Calculated properties

Calculations on a freestanding sheet of Ga6TeSe5 with PET-OMat-S (machine-learned potential) yield a mixing energy relative to isostructural GaTe and GaSe sheets of 5.989 meV/atom.
With PBE+D3(BJ), we obtain for a freestanding sheet of Ga2TeSe (remark: doubtful: it includes the strain energy of another functional's geometry) a mixing energy relative to isostructural GaTe and GaSe sheets of 11.62 meV/atom.
With DFT-PBE, we obtain for a sheet of Ga3TeSe2 a mixing energy relative to isostructural GaTe and GaSe sheets of 8.094 meV/atom.
With DFT-PBE, we obtain for a freestanding sheet of Ga3Te2Se a mixing energy relative to isostructural GaTe and GaSe sheets of 8.218 meV/atom.